## R-3m Bi2GeTe4(0001) on top of Fd-3m Si(111)
r2SCAN+rVV10 with HSE06 band edges results
band offset VBM(Bi2GeTe4) − VBM(Si): -0.0660 eV
band offset CBM(Bi2GeTe4) − CBM(Si): -0.838 eV

## bilayer with In2Se3-tet on top of HfNCl
r2SCAN+rVV10 with HSE06 band edges results
band offset CBM(In2Se3-tet) − CBM(HfNCl): 0.117 eV